[r2SCAN+rVV10] hydroxylated monoclinic HfO2(001), with 7.6 bridging OH per nm², band of the O-H stretch of hydrogen-bonded OH bonded to two Hf (the lower in wavenumber of 2 such; one mode per cell) at the reacting site after the step O-H* + O-HfCl3* → (O)2HfCl2* + HCl (earlier: HfCl4 binds at O-H and loses Cl as HCl; one surface proton had also moved), 1.1 nm² cell (remark: such values missed their lab check in r2SCAN+rVV10; the product may have lower forms; rough for a hydrogen-bonded group): Morse-corrected vibrational frequency = 2703 cm^-1
[r2SCAN+rVV10] hydroxylated α-Al2O3(0001), with 15.3 bridging OH per nm², band of the O-H stretch of hydrogen-bonded OH bonded to two Al (the higher in wavenumber of 2 such; one mode per cell) at the reacting site before the step O-SiMe3* + TiCl4 → O-TiCl3* + SiMe3Cl (earlier: SiMe3(NMe2) binds at O-H and loses NMe2 as HNMe2), 1.4 nm² cell (remark: such values missed their lab check in r2SCAN+rVV10; rough for a hydrogen-bonded group): Morse-corrected vibrational frequency = 3665 cm^-1
[r2SCAN+rVV10] α-cristobalite SiO2(101) with a single-silanol density of 4.9 nm⁻², band of the O-H stretch of hydrogen-bonded OH bonded to Si (one mode per cell) at the reacting site after the step Zr-O-H* + HfCl4 → Zr-O-HfCl3* + HCl (earlier: ZrCl4 binds at O-H and loses Cl as HCl, then H2O replaces the grafted group's Cl with OH, releasing HCl (three times)), computational cell 1.6 nm² in area (remark: such values missed their lab check in r2SCAN+rVV10; the product may have lower forms; rough for a hydrogen-bonded group): Morse-corrected vibrational frequency = 3315 cm^-1
[r2SCAN+rVV10] amorphous InGaZnO4 with 6.9 OH per nm², band of the O-H stretch of weakly hydrogen-bonded OH bonded to Ga and In (one mode per cell) at the reacting site before the step O-H* + O-SiH3* → (O)2SiH2* + H2 (earlier: SiH3(NiPr2) binds at O-H and loses NiPr2 as HNiPr2), 1.2 nm² cell (remark: such values missed their lab check in r2SCAN+rVV10; one small patch, and a learned potential made the glass; rough for a hydrogen-bonded group): Morse-corrected vibrational frequency = 3468 cm^-1
[r2SCAN+rVV10] β-Si3N4(0001) with surface densities of 6.0 nm⁻² for NH2 and 6.0 nm⁻² for NH, band of the N-H stretch of weakly hydrogen-bonded NH bonded to two Si (one mode per cell) at the reacting site after the step N-H* + SiHCl3 → N-SiHCl2* + HCl, computational cell 1.5 nm² in area (remark: such values missed their lab check in r2SCAN+rVV10; the product may have lower forms; rough for a hydrogen-bonded group): Morse-corrected vibrational frequency = 3315 cm^-1